First-principles data

With GGA-PBEsol, we obtain for the band of the Si-H stretch of SiH3 bonded to O (the lower in wavenumber of 2 such; one mode per cell) at the reacting site before the step O-SiH3* + H2O → O-SiH2(OH)* + H2 (earlier: SiH3(NiPr2) binds at O-H and loses NiPr2 as HNiPr2) on alpha-cristobalite SiO$_{2}$ (101) surface carrying 4.9 × 10¹⁴ single silanols/cm² (1.6 nm² cell) (remark: not checked against measurements; rough, from few k-points) a per-cell infrared absorption intensity summed over x and y in the surface plane of 230 km/mol.
With rev-vdW-DF2, we obtain for the band of the scissor of SiH2 bonded to C and Si (one mode per cell) at the reacting site after the step SiH3CH3(g) → SiH2CH3* + H* (at two bonded surface atoms (bare Si and bare Si)) on otherwise H-covered Si(110) (1.3 nm² cell) (remark: not checked against measurements; the product may have lower forms) an infrared intensity per cell for polarization perpendicular to the surface of 0.1 km/mol.
With r2SCAN+rVV10, we obtain for the band of the antisymmetric C-H stretch of CH3 bonded to O (2 modes per cell) at the reacting site before the step OMe* + H* → MeOH (earlier: MeOH dissociates at a bond to H) on clean Ru(0001) surface (1.0 nm² cell) (remark: not checked against measurements) an infrared intensity per cell for polarization perpendicular to the surface of 0.3 km/mol.
With GGA-PBEsol, we obtain for the band of the C-H stretch of CH3 bonded to N (the highest in wavenumber of 4 such; one mode per cell) at the reacting site after the step N-H* + Hf(NEtMe)4 → N-Hf(NEtMe)3* + HNEtMe on (0001) face of beta-Si$_{3}$N$_{4}$ carrying 6.0 NH$_{2}$ sites and 6.0 NH sites per nm² (1.5 nm² cell) (remark: not checked against measurements; the product may have lower forms) an infrared intensity per cell for polarization perpendicular to the surface of 1.1 km/mol.
With r2SCAN+rVV10, we obtain for the band of the skeletal bend at C bonded to Mo and O (mixed with the skeletal bend at Mo bonded to five C and O; skeletal bend at O bonded to C and Hf; the highest in wavenumber of 3 such; 2 modes per cell) at the reacting site after the step Mo(CO)6 → Mo(CO)5* + CO on hydroxylated monoclinic HfO2(-111), with 2.3 terminal OH and 2.3 bridging OH per nm² (1.3 nm² cell) (remark: not checked against measurements; the product may have lower forms) an infrared intensity per cell for polarization perpendicular to the surface of 0.8 km/mol.
Calculations on the band of the antisymmetric Ga-F stretch of F bonded to two Ga (mixed with the skeletal bend at Ga bonded to two F and three O; 4 modes per cell) on fluorinated β-Ga2O3(010), with 2.9 terminal F and 8.7 bridging F per nm² (1.4 nm² cell) with rev-vdW-DF2 (remark: not checked against measurements) yield an infrared intensity per cell for polarization perpendicular to the surface of 55 km/mol.
With r2SCAN+rVV10, we obtain for the band of the O-H stretch of weakly hydrogen-bonded OH bonded to two Al (one mode per cell) at the reacting site before the step O-HfCl3* + H2O → O-HfCl2(OH)* + HCl (earlier: HfCl4 binds at O-H and loses Cl as HCl) on hydroxylated α-Al$_{2}$O$_{3}$(0001) slab bearing 15.3 bridging OH per square nanometer of surface (1.4 nm² cell) (remark: not checked against measurements) an infrared intensity per cell for polarization perpendicular to the surface of 63 km/mol.
With rev-vdW-DF2, we obtain for the band of the rock of NH2 bonded to Al (mixed with the wag of NH2 bonded to Al; bend of NH bonded to Al and Hf; the lower in wavenumber of 2 such; one mode per cell) at the reacting site after the step N-H* + Hf(NMe2)4 → N-Hf(NMe2)3* + HNMe2 on AlN(10-10), with one NH2 on each top Al and one H on each top N (0.9 nm² cell) (remark: not checked against measurements; the product may have lower forms; less sure, as it couples to atoms that were held) an infrared intensity per cell for polarization perpendicular to the surface of 0.0 km/mol.
With r2SCAN+rVV10, we obtain for the band of the antisymmetric C-H stretch of CH2 bonded to C and S (mixed with the antisymmetric C-H stretch of CH3 bonded to C; one mode per cell) at the reacting site after the step EtSH → SEt* + H* (EtSH dissociates at a bond to H) on bare Cu(111) (0.9 nm² cell) (remark: not checked against measurements; the product may have lower forms) an infrared intensity per cell for polarization perpendicular to the surface of 14 km/mol.
Calculations on the band of the antisymmetric C-H stretch of CH3 bonded to C (6 modes per cell) at the reacting site after the step Ge-H* + Hf(NEtMe)4 → Ge-Hf(NEtMe)3* + HNEtMe on H-terminated Ge(100)-(2×1) (one H per dimer atom) (1.3 nm² cell) with GGA-PBEsol (remark: not checked against measurements; the product may have lower forms; rough, from few k-points) yield a per-cell infrared absorption intensity summed over x and y in the surface plane of 130 km/mol.
Calculations on the band of the antisymmetric Ga-N stretch of NH bonded to three Ga (mixed with the skeletal bend at NH bonded to three Ga; skeletal bend at Ga bonded to F and three N; 11 modes per cell) on GaN(10-10), with one F on each top Ga and one H on each top N (1.0 nm² cell) with GGA-PBEsol (remark: not checked against measurements; less sure, as it couples to atoms that were held; rough, from few k-points) yield a per-cell infrared absorption intensity summed over x and y in the surface plane of 1100 km/mol.
With GGA-PBEsol, we obtain for the band of the Mo-Cl stretch of Cl bonded to Mo (mixed with the skeletal bend at Mo bonded to Cl, two O and Si; one mode per cell) at the reacting site after the step Si-H* + MoO2Cl2 → Si-MoO2Cl* + HCl on H/Si$_{0.5}$Ge$_{0.5}$(100)-(2×1) with two H per dimer (one on each atom) (1.2 nm² cell) (remark: not checked against measurements; one random arrangement of the alloy; the product may have lower forms) an infrared intensity per cell for polarization perpendicular to the surface of 7.9 km/mol.
Calculations on the band of the Zn-O stretch of O bonded to Mo and Zn (mixed with the skeletal bend at Mo bonded to Cl and four O; one mode per cell) at the reacting site after the step O-H* + MoO2Cl2 → O-MoO2Cl* + HCl on hydroxylated w-ZnO(0001) with a bridging OH density of 5.6 nm⁻² (1.1 nm² cell) with rev-vdW-DF2 (remark: not checked against measurements; the slab has an unscreened polarization field; the product may have lower forms) yield an infrared intensity per cell for polarization perpendicular to the surface of 13 km/mol.